{"compound": "monoclinic NpGaKO5", "space_group": "C2/c", "method": "r²SCAN shifted to the HSE06 gap", "refractive index n along [100] at λ = 589 nm": 2.00, "RI at 589 nm (along b)": 2.01, "refractive index at 589 nm normal to the ab plane": 2.04}
{"compound": "tetragonal Sn3ZnPd4Ca2", "space_group": "P-4m2", "method": "r2SCAN meta-GGA", "electric field gradient Vzz at Ca [×10²¹ V/m²]": 0.43, "asymmetry parameter η of the Ca EFG tensor": 0.49, "unsigned quadrupole coupling constant (QCC) of Ca [MHz]": 0.424, "highest Ca NQR frequency [MHz]": 0.089, "electric field gradient Vzz at Zn [×10²¹ V/m²]": 2.53, "asymmetry parameter η of the Zn EFG tensor": 0.00}
{"compound": "monoclinic Cr2Zn2O7", "space_group": "C2/c", "method": "r²SCAN+U", "calculated Eg [eV]": 0.00}
{"compound": "orthorhombic Al4PdIrSc2", "space_group": "Amm2", "method": "r2SCAN meta-GGA", "calculated Eg [eV]": 0.00}